Simulation summary

| formula | space group | case | method | remark | result |
|---|---|---|---|---|---|
| CuRh$_2$Zr | Fm$\bar{3}$m | $\mathrm{Li_{Cu}}$, 1 in 8 | r²SCAN | - | average DOS within approximately ±0.4 eV of the Fermi level 0.624 states/eV per atom |
| CoInAgCu2 | Cmcm | - | TM | - | net magnetization 0.3 μB/atom |
| Cu$_3$NiPt$_2$ | C2/m | - | EAM (force field) | - | V/N 12 Å^3/atom |
| double perovskite PtNiLa$_2$O$_6$ | - | (010) face, 8.5 Å film | MACE-MPA-0 (machine-learned potential) | - | γ$_{surf}$ 1.2 J m⁻² |
| NbNi2Al3 | P4/mmm | (110) surface, 8.1 Å film | r²SCAN | - | workfunction 4.5 eV |
| HfBr2I2 | P2/c | neutral Br vacancy, 30-atom cell, from the pure elements | HSE06+D3(BJ) | doubtful: it includes the strain energy of another functional's geometry | defect formation enthalpy ΔH$_f$ 3.4 eV |
| Pt$_2$HfMgSr | I$\bar{4}$m2 | - | HISS | - | average DOS within approximately ±0.4 eV of the Fermi level 0.464 states/eV per atom |
| RhAgCs$_2$F$_6$ | Fm$\bar{3}$m | (110) face, 12.4 Å film | HSE12 | - | theoretical E$_g$^dir 3.783 eV |